First-principles data

Q: What does r²SCAN+rVV10, from the optical spectrum give for MgP2 (C2/m)?
A: The Drude plasma energy ħω_p is 4.20 eV.

Task: estimate the r²SCAN, from the optical spectrum result for orthorhombic ScNiSn (Pnma, No. 62).
Answer: Drude plasma energy ħω_p 3.62 eV

Q: What does r²SCAN, from the optical spectrum give for rhombohedral MgNi₄Al₃ (R3̄m, No. 166)?
A: The Drude plasma energy ħω_p is 6.56 eV.

Q: What does PBEsol, from the optical spectrum give for hexagonal LaGa₂ (P6/mmm, No. 191) (wavelength: 555, thickness: 200)?
A: The Drude plasma energy ħω_p is 3.88 eV.